Computed values

[PBE0-D3(BJ)//ωB97X-D3(BJ)] gas-phase dissociative ionization e⁻ + InMe(OtBu) → In(OtBu) + CH3⁺ + 2 e⁻ (remark: not checked against measurements): thermochemical reaction threshold ΔE(0 K) = 10.68 eV
[B2GP-PLYP-D3(BJ)//ωB97X-D3(BJ)] the gas-phase dissociative ionization e⁻ + MeCHO → CH3CO⁺ + H + 2 e⁻, parent molecule: acetaldehyde (remark: this method's mean absolute error is over its lab check's limit): thermochemical reaction threshold ΔE(0 K) = 10.60 eV
[r2SCAN-D4//ωB97X-D3(BJ)] the gas-phase dissociative electron attachment e⁻ + RuO3F → RuO3⁻ + F (remark: not checked against measurements): thermochemical reaction threshold ΔE(0 K) = 0.52 eV
[r2SCAN-D4//ωB97X-D3(BJ)] MgH⁻ + H dissociation channel of electron attachment to an isolated MgH2 molecule (remark: not checked against measurements): thermochemical reaction threshold ΔE(0 K) = 2.13 eV
[PBE0-D3(BJ)//ωB97X-D3(BJ)] gas-phase ion-pair dissociation e⁻ + SiHClBr → SiHCl⁺ + Br⁻ + e⁻ (remark: not checked against measurements): thermochemical reaction threshold ΔE(0 K) = 8.60 eV
[B2GP-PLYP-D3(BJ)//ωB97X-D3(BJ)] gas-phase electron-impact dissociative ionization SeH(SiH3) + e⁻ → H⁺ + Se(SiH3) + 2e⁻ (remark: not checked against measurements): thermochemical reaction threshold ΔE(0 K) = 16.75 eV
[ωB97M-V//ωB97X-D3(BJ)] gas-phase dissociative ionization e⁻ + AlH2(NEt2) → AlH(NEt2)⁺ + H + 2 e⁻ (remark: not checked against measurements): thermochemical reaction threshold ΔE(0 K) = 9.64 eV
[B2GP-PLYP-D3(BJ)//ωB97X-D3(BJ)] the gas-phase dissociative ionization e⁻ + MoO2Cl2(OH2) → MoO2Cl2⁺ + H2O + 2 e⁻ (remark: not checked against measurements): thermochemical reaction threshold ΔE(0 K) = 12.32 eV
[r2SCAN-D4//ωB97X-D3(BJ)] gas-phase dissociative electron attachment e⁻ + InPhCl2 → InPhCl + Cl⁻ (remark: not checked against measurements): thermochemical reaction threshold ΔE(0 K) = 0.32 eV
[CCSD(T)//ωB97X-D3(BJ)] OH⁻ formation from GeH(OH)3 by gas-phase DEA with loss of neutral GeH(OH)2 (remark: not checked against measurements): thermochemical reaction threshold ΔE(0 K) = 2.84 eV
[r2SCAN-D4//ωB97X-D3(BJ)] the gas-phase dissociative ionization e⁻ + SiHClI2 → SiClI2 + H⁺ + 2 e⁻ (remark: not checked against measurements): thermochemical reaction threshold ΔE(0 K) = 17.02 eV
[r2SCAN-D4//ωB97X-D3(BJ)] gas-phase ion-pair formation e⁻ + NsBu2 → CH3CH2CHNCH(CH3)CH2CH3⁺ + CH3⁻ + e⁻, parent molecule: di-sec-butylaminyl radical (remark: not checked against measurements): thermochemical reaction threshold ΔE(0 K) = 8.99 eV
[B2GP-PLYP-D3(BJ)//ωB97X-D3(BJ)] gas-phase ion-pair formation e⁻ + PH2(SiMe3) → PH2⁻ + SiMe3⁺ + e⁻ (remark: not checked against measurements): thermochemical reaction threshold ΔE(0 K) = 8.22 eV
[B2GP-PLYP-D3(BJ)//ωB97X-D3(BJ)] the gas-phase dissociative electron attachment e⁻ + GaF3(NHMe2) → GaF3⁻ + HNMe2 (remark: not checked against measurements): thermochemical reaction threshold ΔE(0 K) = 0.08 eV
[B2GP-PLYP-D3(BJ)//ωB97X-D3(BJ)] gas-phase electron-impact dissociative ionization GeCl2(OH)2 + e⁻ → OH⁺ + GeCl2(OH) + 2e⁻ (remark: not checked against measurements): thermochemical reaction threshold ΔE(0 K) = 17.18 eV
[CCSD(T)//ωB97X-D3(BJ)] gas-phase dissociative electron attachment e⁻ + AsMe2(NHMe) → AsMe(NHMe)⁻ + CH3 (remark: not checked against measurements): thermochemical reaction threshold ΔE(0 K) = 1.95 eV